ScPd7Ge2 (space group I4/mmm) was studied in r2SCAN+SOC (remark: doubtful: it includes the strain energy of another functional's geometry), where its energy of formation equals -0.66 eV per atom.

Within HSE06, a (11-20)-oriented surface of ordered Ti2Ga0.5Al0.5N (space group P-6m2) (5.9 Å thick film) is found to have a work function of 3.15 eV.